First-principles data

With transition-state theory on optB88-vdW//r2SCAN+rVV10, we obtain for the reaction Hf(NO3)4 → Hf(NO3)3* + NO3* at a full inhibitor layer of aniline (bound by aniline + OH* → C6H6N* + H2O; 4.2 per nm²) on a-HfO2 with an OH site density of 6.7 sites/nm² (at a gas pressure of 10 Pa, in a 1.19 nm² simulation cell) (remark: not checked against measurements; a higher saddle may lie on the way; from a constrained structure, not a true saddle; one patch of a glass that a learned potential made; with estimated vibrations) a log10 of the rate constant of the reaction from the adsorbed state in s⁻¹ (250 °C) of -13.8.
Calculations on H2 adsorbed on a full inhibitor layer of thiophene (bound by thiophene → C4H3S* + ½ H2; 3.9 per nm²) on bare TiN(100) (1.78 nm² cell) with RPBE//r2SCAN+rVV10 (remark: r2SCAN+rVV10 missed its lab check on layers' densities and losses) yield a molecular adsorption energy (negative if bound) of 0.00 eV.